Simulation summary

We ran r2SCAN+rVV10 on an unsupported ultrathin film of alpha-phase Al₂O₃ (corundum, R3̄c) consisting of 8 cation layers parallel to (0001) (indexed with a = 4.8 Å, b = 4.8 Å, c = 13.0 Å, coverage of 3 H₂O per 20 Å² on each surface) (remark: not checked against measurements) and found that its energy with respect to the bulk α phase (corundum, R3̄c) and gas-phase H₂O at 0 K is -112.7 meV per cation.